1. clean (0001) surface of AlN with aluminum adatoms in a 2×2 pattern, reaction NH2N(CH3)2(g) → NH2* + N(CH3)2* (dissociative adsorption; NH2 goes to the Al rest atom and N(CH3)2 to the Al adatom) at an adatom and the nearest rest atom (bare Al and bare Al), 1.00 nm² surface cell: r²SCAN+rVV10 length of the new N-Al bond in the product (shorter of two) 1.80 Å, length of the new N-Al bond in the product (longer of two) 1.91 Å